Calculated properties

Crystal, Case, Theory, Remark, "Log10 of the rate of crossing the barrier in s⁻¹ (from the gas at 1 Torr, per free site, 400 °C)", "Log10 of the rate of crossing the barrier in s⁻¹ (from the gas at 1 Torr, per free site, 600 °C)", "Log10 of the rate of crossing the barrier in s⁻¹ (from the gas at 1 Torr, per free site, 800 °C)", "Log10 of the rate of crossing the barrier in s⁻¹ (from the gas at 1 Torr, per free site, 1000 °C)"
Cl-covered Si(001)-2×1, "reaction SiH4(g) + Cl* → H* + SiH3Cl(g) (exchange with a surface group; the two bonds swap partners) at a surface Si atom, lateral cell area of 2.36 nm²", transition-state theory on ωB97M-V//r2SCAN+rVV10 with a CCSD(T) cluster correction, not checked against measurements, -9.3, -6.4, -4.6, -3.3